First-principles data

In4GaAlP6 in P3m1 by DFT-PBEsol -> electron band mass 0.11 m0
tetragonal RbGaH$_4$ in I$\bar{4}$m2, #119 by vdW-DF-cx -> electron band mass 0.39 m0
zinc-blende aluminium phosphide in F$\bar{4}$3m, #216 by DFT-PBE -> electron band mass 0.33 m0
monoclinic ScGaSi$_2$O$_7$ in C2, #5 by DFT-PBEsol -> electron band mass 0.63 m0